Calculated properties

Calculations on gaseous Cu(dmap) (dmap: 1-dimethylamino-2-propoxo) with PBE0-D3(BJ) yield a distance from the central Cu to the ligand O atom of 1.862 Å, a distance from the central Cu to the ligand N atom of 2.059 Å, an IAO atomic charge at the Cu centre of 0.64 e and a QTAIM atomic charge q(Cu) at the central atom of 0.57 e. With ωB97X-D3(BJ), we obtain for the product complex of the gas-phase ligand exchange Cu(acac)2 + AlH3 → CuH(acac) + AlH2(acac) (doublet; acac: acetylacetonate) a Cu-O bond length (bond that breaks during the reaction) of 3.75 Å, a Cu-O MBO (bond broken on reaction) of 0.00, an Al-H bond length (bond that breaks during the reaction) of 3.92 Å, an Al-H MBO (bond broken on reaction) of 0.00, a Cu-H bond distance (bond that forms during the reaction) of 1.52 Å and a bond order (Mayer) of the Cu–H bond formed on going from reactants to products of 0.92. Calculations on the gas-phase protolysis Cu(iPr-amd) + HCOOH → Cu(HCOO) + HiPr-amd (HiPr-amd: N,N'-diisopropylacetamidine, iPr-amd: N,N'-diisopropylacetamidinate) with ωB97X-D3(BJ) yield an interatomic distance R(Cu-O) of the newly created bond in the first product of 2.08 Å, a Mayer bond order of the new Cu-O bond in the first product of 0.78, a Hirshfeld partial charge on the Cu atom of the first product of 0.48 e, a H–N internuclear separation for the new bond in the second-listed product of 1.01 Å and a H–N Mayer bond order in the second product (new bond) of 0.98. Calculations on the transition state of the gas-phase protolysis Cu(acac)2 + HCOOH → Cu(HCOO)(acac) + Hacac (doublet path; Hacac: acetylacetone (enol), acac: acetylacetonate) with ωB97X-D3(BJ) yield a Cu···O separation in the bond undergoing cleavage of 2.00 Å, a Mayer bond order of the scissile copper–oxygen bond of 0.40, a H···O separation in the bond undergoing cleavage of 1.67 Å, a Mayer bond order of the scissile hydrogen–oxygen bond of 0.13, a bond-forming Cu···O distance of 1.92 Å and a Mayer bond order of the developing copper–oxygen bond of 0.71. With ωB97X-D3(BJ), we obtain for gaseous Cu(acac)(CO) (name: (acetylacetonato)(carbonyl)copper) a distance from the copper centre to a ligand oxygen atom of 1.947 Å, a distance from the copper centre to a ligand carbon atom of 1.818 Å, a smallest ∠(C–Cu–O) of 131 degrees, a largest C–Cu–O bond angle of 132 degrees and a ∠O–Cu–O of 97 degrees. Calculations on gaseous Cu(acac)(PF3) (acac: acetylacetonato) with PBE0-D3(BJ) yield a distance from the central Cu to the ligand O atom of 1.921 Å, a distance from the central Cu to the ligand P atom of 2.063 Å, an IAO atomic charge at the Cu centre of 0.70 e and a QTAIM atomic charge q(Cu) at the central atom of 0.65 e. Calculations on the transition state of the gas-phase silylation Cu(dmap)2 + SiH4 → Cu(SiH3)(dmap) + Hdmap (doublet path; Hdmap: 1-dimethylamino-2-propanol, dmap: 1-dimethylamino-2-propoxide) with ωB97X-D3(BJ) yield a Cu···O separation in the bond undergoing cleavage of 2.02 Å, a Mayer bond order of the scissile copper–oxygen bond of 0.91, a H···Si separation in the bond undergoing cleavage of 1.96 Å, a Mayer bond order of the scissile hydrogen–silicon bond of 0.56, a bond-forming Cu···Si distance of 3.08 Å and a Mayer bond order of the developing copper–silicon bond of 0.14. With ωB97X-D3(BJ), we obtain for the transition state of the gas-phase protolysis Cu(acac)2 + HI → Cu(acac)I + Hacac (doublet path; Hacac: acetylacetone (enol), acac: acetylacetonate) a Cu···O separation in the bond undergoing cleavage of 1.96 Å, a Mayer bond order of the scissile copper–oxygen bond of 0.89, a H···I separation in the bond undergoing cleavage of 2.02 Å, a Mayer bond order of the scissile hydrogen–iodine bond of 0.50, a bond-forming Cu···I distance of 3.64 Å and a Mayer bond order of the developing copper–iodine bond of 0.07. With ωB97X-D3(BJ), we obtain for gaseous Cu(OiPr)⁺ (doublet, cation of: isopropoxocopper) a copper–oxygen distance of 1.883 Å. Calculations on the gas-phase protolysis Cu(acac)2 + N2H4 → Cu(NH2NH)(acac) + Hacac (Hacac: acetylacetone (enol), acac: acetylacetonate) with ωB97X-D3(BJ) yield a length of the reacting Cu–O bond in the first reactant of 1.92 Å, a first-reactant Mayer bond order for the Cu–O bond that undergoes reaction of 1.16, a Hirshfeld partial charge on the Cu atom of the first reactant of 0.65 e, a length of the hydrogen–nitrogen bond that reacts in the second reactant of 1.02 Å and a Mayer bond order of the reacting H-N bond in the second reactant of 0.99. Calculations on gaseous Cu(hfac) (hfac: hexafluoroacetylacetonato) with PBE0-D3(BJ) yield a distance from the central Cu to the ligand O atom of 1.897 Å, an IAO atomic charge at the Cu centre of 0.76 e and a QTAIM atomic charge q(Cu) at the central atom of 0.74 e. Calculations on gaseous Cu(OiPr)⁻ (doublet, anion of: isopropoxocopper) with ωB97X-D3(BJ) yield a copper–oxygen distance of 1.894 Å. With ωB97X-D3(BJ), we obtain for the transition state of the gas-phase ligand exchange Cu(acac)2 + SiH3N(CH3)2 → Cu(N(CH3)2)(acac) + SiH3OC(CH3)(CHC(CH3)(O)) (doublet path; acac: acetylacetonate) a Cu···O separation in the bond undergoing cleavage of 2.37 Å, a Mayer bond order of the scissile copper–oxygen bond of 0.17, a Si···N separation in the bond undergoing cleavage of 2.72 Å, a Mayer bond order of the scissile silicon–nitrogen bond of 0.15, a bond-forming Cu···N distance of 1.83 Å and a Mayer bond order of the developing copper–nitrogen bond of 0.89. With ωB97X-D3(BJ), we obtain for the transition state of the gas-phase silylation Cu(P(CH3)3)(acac) + SiH4 → Cu(P(CH3)3)(SiH3) + Hacac (singlet path; Hacac: acetylacetone (enol), acac: acetylacetonate) a Cu···O separation in the bond undergoing cleavage of 1.98 Å, a Mayer bond order of the scissile copper–oxygen bond of 0.46, a H···Si separation in the bond undergoing cleavage of 1.89 Å, a Mayer bond order of the scissile hydrogen–silicon bond of 0.33, a bond-forming Cu···Si distance of 2.35 Å and a Mayer bond order of the developing copper–silicon bond of 0.66. With ωB97X-D3(BJ), we obtain for gaseous Cu(dmap)2 (name: bis(1-dimethylamino-2-propoxo)copper) a distance from the copper centre to a ligand oxygen atom of 1.874 Å, a distance from the copper centre to a ligand nitrogen atom of 2.062 Å, a ∠N–Cu–N of 180 degrees, a smallest ∠(N–Cu–O) of 87 degrees, a largest N–Cu–O bond angle of 93 degrees and a ∠O–Cu–O of 176 degrees. With PBE0-D3(BJ), we obtain for gaseous Cu(acac)(N2) (acac: acetylacetonato) a distance from the central Cu to the ligand O atom of 1.925 Å, a distance from the central Cu to the ligand N atom of 1.797 Å, an IAO atomic charge at the Cu centre of 0.82 e and a QTAIM atomic charge q(Cu) at the central atom of 0.83 e. With ωB97X-D3(BJ), we obtain for gaseous Cu(OAc)2 (name: bis(acetato)copper) a distance from the copper centre to a ligand oxygen atom of 1.981 Å, a minimum O-Cu-O angle of 67 degrees and a largest ∠O–Cu–O of 180 degrees. With ωB97X-D3(BJ), we obtain for the product complex of the gas-phase ligand exchange Cu(acac)2 + Zn(C2H5)2 → Cu(C2H5)(acac) + Zn(C2H5)(acac) (doublet; acac: acetylacetonate) a Cu-O bond length (bond that breaks during the reaction) of 2.12 Å, a Cu-O MBO (bond broken on reaction) of 0.26, a Zn-C bond length (bond that breaks during the reaction) of 4.72 Å, a Zn-C MBO (bond broken on reaction) of 0.00, a Cu-C bond distance (bond that forms during the reaction) of 1.96 Å and a bond order (Mayer) of the Cu–C bond formed on going from reactants to products of 0.94.